| formula | symmetry | case | functional | remark | result |
|---|---|---|---|---|---|
| Au2CdSnS4 | I-42m | - | PBEsol+D3(BJ) | - | lowest optical phonon at the zone centre (negative if imaginary) -38.61 cm⁻¹ |
| SrLaAuIn | F-43m, No. 216 | - | r2SCAN+SOC | - | energy of formation -0.65 eV/atom |
| Ge5SSe2Te2 | I4mm, No. 107 | - | GGA-PBEsol | - | energy of formation -0.15 eV/atom |
| GeAs2Te4 | R-3m, No. 166 | -3.6% uniaxial strain along [1-100] | DFT-LDA | - | energy relative to the unstrained cell 8.800 meV/atom; uniaxial stress, positive in tension -2.904 GPa |
| SrFeGe | P4/nmm | - | SevenNet-0 (machine-learned potential) | not the ground state | elastic constant C11 48.02 GPa; elastic constant C12 8.36 GPa; elastic constant C13 -0.43 GPa; elastic constant C33 -0.51 GPa; elastic constant C44 -0.07 GPa |
| KNa2Au3P2 | R-3m, No. 166 | - | revPBE0 | - | volume 24.5 Å³/atom |
| MgHg3Te4 | P-43m, No. 215 | - | r²SCAN | - | shear modulus (Hill average) 13.73 GPa; Young's modulus (Hill average) 36.91 GPa; elastic constant C11 50.07 GPa; elastic constant C12 33.99 GPa; elastic constant C44 19.66 GPa |
| In3PAs2 | P63mc, No. 186 | - | GGA-PBEsol | - | elastic constant C44 22.33 GPa; Poisson's ratio (Hill average) 0.299; Vickers hardness (empirical estimate) 4.069 GPa; longitudinal speed of sound in a polycrystal 4.197 km/s; transverse speed of sound in a polycrystal 2.248 km/s; elastic Debye temperature 248.3 K |